First-principles data

crystal; symmetry; system; theory; remark; result
Mg₂GeSiO₆; R3, No. 146; -; DFT (PBE); -; mean electron mass 0.39 electron masses
AlIn₃O₆; R3, No. 146; -2.4% [0001] uniaxial strain; DFT (PBE); doubtful; hole mass (harmonic mean over directions) 2.470 m_e